Simulation summary

## C8H20BiCuI5N (space group #2)
DFT-HSE06 results
calculated Eg^dir: 3.07 eV
calculated fundamental gap including spin–orbit effects: 2.09 eV
calculated min. direct gap (incl. SOC): 2.17 eV

## sodium calcium titanium oxide Na2CaTiO4 (space group #121)
DFT-r2SCAN results
heat of formation: -2.72 eV/atom